According to isotropic Eliashberg theory in r2SCAN, hexagonal NdRh3B2 [#191] has an isotropic Eliashberg Tc (r2SCAN, SOC-corrected where applicable) of 4.0 K.
According to r2SCAN meta-GGA, tetragonal TiFe4Ni15 [#123] has an incompressibility of 212 GPa.
At the r2SCAN meta-GGA level, the (010) facet of orthorhombic KNdCdTe3 [#63] shows a surface energy of 0.16 J m-2.
According to a thermal average over PBEsol's bands (fitted to HSE06's), tetragonal BaCu2O2 [#141] has a m*_cond (electrons, HSE06 bands) of 0.389 mₑ.